Formula; Case; Functional; Remark; Result
NH2(ads) → NH(ads) + H(ads) on the Ni(111) surface; -; harmonic transition-state theory on r2SCAN+rVV10//rev-vdW-DF2; the same calculation in rev-vdW-DF2 missed its lab check on barriers; "log10 of the forward rate constant in s⁻¹ at 200 °C 6.5; log10 of the forward rate constant in s⁻¹ at 300 °C 7.7; log10 of the forward rate constant in s⁻¹ at 400 °C 8.5; log10 kb (s⁻¹ per site, unit coverages) at 300 °C 4.3"
the reaction Sc(CH3CH(CH2)CH3)Br2* + H* → ScBr2* + CH3CH(CH3)CH3* on Al/Sc-terminated Al3Sc(111); -; harmonic transition-state theory on r2SCAN+rVV10//rev-vdW-DF2; "the same calculation in rev-vdW-DF2 missed its lab check on barriers; the saddle is only one stage's, and another may be higher; DFT didn't follow the whole path"; "log10 of the forward rate coefficient in s⁻¹ per surface site at 200 °C, for unit coverages of the reactants 4.8; log10 of the forward rate coefficient in s⁻¹ per surface site at 300 °C, for unit coverages of the reactants 6.3; log10 of the forward rate coefficient in s⁻¹ per surface site at 400 °C, for unit coverages of the reactants 7.3; log10 kb (s⁻¹ per site, unit coverages) at 300 °C 7.1"
the reaction CHCHCC* → CHCHC* + C* on Al-terminated Al3Ti(110); -; harmonic transition-state theory on RPBE//rev-vdW-DF2; -; "log10 of the forward rate constant in s⁻¹ at 200 °C -4.2; log10 of the forward rate constant in s⁻¹ at 300 °C -1.3; log10 of the forward rate constant in s⁻¹ at 400 °C 0.8; log10 kb (s⁻¹ per site, unit coverages) at 300 °C 5.0"
reaction Ir(EtCp)(cod)* → Ir(cyclo[CCH2CH2CHCHCH2CH2CH])(EtCp)* + H* on Ir(211); cod: 1,5-cyclooctadiene; harmonic transition-state theory on rev-vdW-DF2; this method missed its lab check on barriers; "log10 of the forward rate constant in s⁻¹ at 200 °C 11.9; log10 of the forward rate constant in s⁻¹ at 300 °C 12.2; log10 of the forward rate constant in s⁻¹ at 400 °C 12.4; log10 kb (s⁻¹ per site, unit coverages) at 300 °C -3.3; log10 of the reactive uptake coefficient per gas-surface collision at T = 300 °C 0.0"
dissociation of adsorbed NO into adsorbed N and O on the Ni-terminated δ-Ni2Si(100) surface (lattice parameters b < a < c); -; harmonic transition-state theory on r2SCAN+rVV10//rev-vdW-DF2; the same calculation in rev-vdW-DF2 missed its lab check on barriers; "log10 of the forward rate constant in s⁻¹ at 200 °C 2.2; log10 of the forward rate constant in s⁻¹ at 300 °C 3.9; log10 of the forward rate constant in s⁻¹ at 400 °C 5.1; log10 kb (s⁻¹ per site, unit coverages) at 300 °C -10.0"
CHCHCHC(ads) → CCHCHC(ads) + H(ads) on the Ru(10-11) surface; -; harmonic transition-state theory on rev-vdW-DF2; this method missed its lab check on barriers; "log10 of the forward rate constant in s⁻¹ at 200 °C 9.6; log10 of the forward rate constant in s⁻¹ at 300 °C 10.3; log10 of the forward rate constant in s⁻¹ at 400 °C 10.8; log10 kb (s⁻¹ per site, unit coverages) at 300 °C 5.7"
CH2OH(a) → CHOH(a) + H(a) on the Si-terminated (110) face of Mo5Si3; -; harmonic transition-state theory on rev-vdW-DF2; "this method missed its lab check on barriers; the barrier may be too low, as DFT didn't follow the whole path"; "log10 of the forward rate constant in s⁻¹ at 200 °C 7.7; log10 of the forward rate constant in s⁻¹ at 300 °C 8.7; log10 of the forward rate constant in s⁻¹ at 400 °C 9.4; log10 kb (s⁻¹ per site, unit coverages) at 300 °C 7.9"
splitting of surface-bound BC into surface-bound B and C atoms on (110)-oriented, Al-terminated Al3Ta; -; harmonic transition-state theory on RPBE//rev-vdW-DF2; -; "log10 of the forward rate constant in s⁻¹ at 200 °C -10.5; log10 of the forward rate constant in s⁻¹ at 300 °C -6.5; log10 of the forward rate constant in s⁻¹ at 400 °C -3.6; log10 kb (s⁻¹ per site, unit coverages) at 300 °C 8.8"
reaction cyclo[CH2CH2CHCHCH]* → CpH* + H* on Ni/Si-terminated NiSi(010) (axes b < a < c); -; harmonic transition-state theory on optB88-vdW//rev-vdW-DF2; the same calculation in rev-vdW-DF2 missed its lab check on barriers; "log10 of the forward rate constant in s⁻¹ at 200 °C 9.1; log10 of the forward rate constant in s⁻¹ at 300 °C 9.8; log10 of the forward rate constant in s⁻¹ at 400 °C 10.3; log10 kb (s⁻¹ per site, unit coverages) at 300 °C 5.9"
SiCl2CH3(ads) → SiClCH3(ads) + Cl(ads) on the W(110) surface; -; harmonic transition-state theory on rev-vdW-DF2; "this method missed its lab check on barriers; further bonds break past the saddle"; "log10 of the forward rate constant in s⁻¹ at 200 °C 12.5; log10 of the forward rate constant in s⁻¹ at 300 °C 12.5; log10 of the forward rate constant in s⁻¹ at 400 °C 12.6; log10 kb (s⁻¹ per site, unit coverages) at 300 °C 8.8"
surface reaction CH3C(C)(CH3)NH2_ads → CH3C(C)CH3_ads + NH2_ads over Mo(110); -; harmonic transition-state theory on r2SCAN+rVV10//rev-vdW-DF2; the same calculation in rev-vdW-DF2 missed its lab check on barriers; "log10 of the forward rate constant in s⁻¹ at 200 °C 7.3; log10 of the forward rate constant in s⁻¹ at 300 °C 8.4; log10 of the forward rate constant in s⁻¹ at 400 °C 9.2; log10 kb (s⁻¹ per site, unit coverages) at 300 °C 1.0"
the reaction cyclo[C(C)CCHCHCH]* → CCHCHCHCC* on Al/Ni-terminated NiAl(110); -; harmonic transition-state theory on rev-vdW-DF2; this method missed its lab check on barriers; "log10 of the forward rate constant in s⁻¹ at 200 °C 7.1; log10 of the forward rate constant in s⁻¹ at 300 °C 8.3; log10 of the forward rate constant in s⁻¹ at 400 °C 9.1; log10 kb(300 °C) in s⁻¹, backward reaction 8.6"
CH2C(a) → CHC(a) + H(a) on the Si-terminated (10-12) face of TaSi2; -; harmonic transition-state theory on RPBE//rev-vdW-DF2; the surface itself rearranges; "log10 of the forward rate constant in s⁻¹ at 200 °C 2.3; log10 of the forward rate constant in s⁻¹ at 300 °C 4.3; log10 of the forward rate constant in s⁻¹ at 400 °C 5.7; log10 kb (s⁻¹ per site, unit coverages) at 300 °C 4.0"
TiBr4* + H* → TiBr3* + HBr* on Si-terminated C54-TiSi2(111); -; harmonic transition-state theory on rev-vdW-DF2; this method missed its lab check on barriers; "log10 of the forward rate coefficient in s⁻¹ per surface site at 200 °C, for unit coverages of the reactants 0.8; log10 of the forward rate coefficient in s⁻¹ per surface site at 300 °C, for unit coverages of the reactants 3.0; log10 of the forward rate coefficient in s⁻¹ per surface site at 400 °C, for unit coverages of the reactants 4.6; log10 kb (s⁻¹ per site, unit coverages) at 300 °C 9.6"
the reaction Al(CH3)Br2* → Al(CH3)Br* + Br* on Al-terminated γ-TiAl(110); -; harmonic transition-state theory on rev-vdW-DF2; this method missed its lab check on barriers; "log10 of the forward rate constant in s⁻¹ at 200 °C 11.5; log10 of the forward rate constant in s⁻¹ at 300 °C 11.7; log10 of the forward rate constant in s⁻¹ at 400 °C 11.8; log10 kb (s⁻¹ per site, unit coverages) at 300 °C 12.0; log10 of the reactive uptake coefficient per gas-surface collision at T = 300 °C 0.0"
Nb(CH3)2Cl2(a) → Nb(CH3)2Cl(a) + Cl(a) on the Si-terminated (10-12) face of NbSi2; -; harmonic transition-state theory on rev-vdW-DF2; "this method missed its lab check on barriers; the surface itself rearranges; the barrier may be far too high, as the path may not begin at the reactant's lowest pose"; "log10 of the forward rate constant in s⁻¹ at 200 °C 5.1; log10 of the forward rate constant in s⁻¹ at 300 °C 6.4; log10 of the forward rate constant in s⁻¹ at 400 °C 7.4; log10 kb (s⁻¹ per site, unit coverages) at 300 °C 2.3"
*SiFN(CH3)2 → *N(CH3)2 + *SiF on the Si-terminated (111) facet of CoSi2; -; harmonic transition-state theory on RPBE//rev-vdW-DF2; -; "log10 of the forward rate constant in s⁻¹ at 200 °C 10.3; log10 of the forward rate constant in s⁻¹ at 300 °C 10.7; log10 of the forward rate constant in s⁻¹ at 400 °C 11.1; log10 kb (s⁻¹ per site, unit coverages) at 300 °C 10.7"
reaction Rh(EtCp)(chd)* + O* → Rh(EtCp)* + cyclo[CH(O)CH2CH2CHCHCH]* on Rh(111); chd: 1,3-cyclohexadiene; harmonic transition-state theory on r2SCAN+rVV10//rev-vdW-DF2; "the same calculation in rev-vdW-DF2 missed its lab check on barriers; the path may rise further; only an estimate, as no saddle converged; the slab's lower magnetic state isn't used"; "log10 of the forward rate coefficient in s⁻¹ per surface site at 200 °C, for unit coverages of the reactants 5.6; log10 of the forward rate coefficient in s⁻¹ per surface site at 300 °C, for unit coverages of the reactants 6.8; log10 of the forward rate coefficient in s⁻¹ per surface site at 400 °C, for unit coverages of the reactants 7.7; log10 kb (s⁻¹ per site, unit coverages) at 300 °C -7.6"
the reaction Ir(acac)* → Ir(CH3C(O)CHC(CH2)O)* + H* on Al/Ir-terminated IrAl(110); acac: acetylacetonate; harmonic transition-state theory on rev-vdW-DF2; this method missed its lab check on barriers; "log10 of the forward rate constant in s⁻¹ at 200 °C 6.9; log10 of the forward rate constant in s⁻¹ at 300 °C 7.9; log10 of the forward rate constant in s⁻¹ at 400 °C 8.6; log10 kb (s⁻¹ per site, unit coverages) at 300 °C 3.6"
decomposition of chemisorbed or physisorbed SiHI2 to surface-bound SiHI and I on Co/Si-terminated CoSi(100); -; harmonic transition-state theory on optB88-vdW//rev-vdW-DF2; the same calculation in rev-vdW-DF2 missed its lab check on barriers; "log10 of the forward rate constant in s⁻¹ at 200 °C 12.1; log10 of the forward rate constant in s⁻¹ at 300 °C 12.2; log10 of the forward rate constant in s⁻¹ at 400 °C 12.3"
reaction Si3H8* → SiH3SiH2* + SiH3* on Mo/Si-terminated tetragonal MoSi2(110); -; harmonic transition-state theory on RPBE//rev-vdW-DF2; "an adsorbate has partly split; it probably has a faster way to split"; "log10 of the forward rate constant in s⁻¹ at 200 °C 10.8; log10 of the forward rate constant in s⁻¹ at 300 °C 11.1; log10 of the forward rate constant in s⁻¹ at 400 °C 11.3; log10 kb (s⁻¹ per site, unit coverages) at 300 °C 10.8"
F loss from Ta(NH3)F4* to give Ta(NH3)F3* and F* on the N-terminated (10-11) facet of epsilon-TaN; -; harmonic transition-state theory on RPBE//rev-vdW-DF2; the barrier may be too low, as DFT didn't follow the whole path; "log10 of the forward rate constant in s⁻¹ at 200 °C 12.0; log10 of the forward rate constant in s⁻¹ at 300 °C 12.2; log10 of the forward rate constant in s⁻¹ at 400 °C 12.3; log10 kb (s⁻¹ per site, unit coverages) at 300 °C 7.9"
the reaction Rh(CH3C(O)CHC(CH2)O)(acac)* → Rh(acac)* + CH3C(O)CHC(CH2)O* on Si-terminated MnP-type RhSi(011) (axes b < a < c); acac: acetylacetonate; harmonic transition-state theory on r2SCAN+rVV10//rev-vdW-DF2; "the same calculation in rev-vdW-DF2 missed its lab check on barriers; the surface itself rearranges; the saddle is mainly another motion than the bond's breaking"; "log10 of the forward rate constant in s⁻¹ at 200 °C 10.3; log10 of the forward rate constant in s⁻¹ at 300 °C 10.6; log10 of the forward rate constant in s⁻¹ at 400 °C 10.8; log10 kb (s⁻¹ per site, unit coverages) at 300 °C -0.7"
the reaction CH3CH* → CH3C* + H* on Al-terminated θ-CuAl2(001); -; harmonic transition-state theory on optB88-vdW//rev-vdW-DF2; "the same calculation in rev-vdW-DF2 missed its lab check on barriers; the surface itself rearranges"; "log10 of the forward rate constant in s⁻¹ at 200 °C 0.8; log10 of the forward rate constant in s⁻¹ at 300 °C 3.1; log10 of the forward rate constant in s⁻¹ at 400 °C 4.7; log10 kb (s⁻¹ per site, unit coverages) at 300 °C 4.5"